DFT results

| formula | space group | system | theory | volume [Å³/atom] |
|---|---|---|---|---|
| MgS2 | C2/m | - | r²SCAN | 20.4 |
| CdI2-type hafnium disulphide | - | (0001) in-plane biaxial strain of +1.5% | LDA | 21.1 |